(Zn, Ti) co-doped layered hexagonal AlN with 8.33% Zn and 8.33% Ti on the cation sites, layers held flat, pinned to the wurtzite polymorph's (0001) surface mesh, biaxial in-plane strain of -3%, cation disorder from a single Al40Zn4Ti4N48 SQS by HSE06 on r²SCAN+rVV10 geometries (remark: this method missed its lab check) → computed band gap (counting any defect levels) 2.51 eV
free-standing TiO2 in the rutile structure (P42/mnm, (110) slab, thickness = 6 cation layers), p(2×1), clean surfaces, 1 Zr on Ti sites per 38 Å², dopants in the central layers by one-shot HSE06 on r²SCAN+rVV10 orbitals and geometries (remark: not checked against measurements; one-shot gaps come out too wide in this compound; the k-mesh can miss a band edge) → electron affinity χ on the side with the higher vacuum level 4.54 eV, electron affinity of the surface with the lower vacuum level 4.33 eV, computed band gap (counting any surface states) 3.88 eV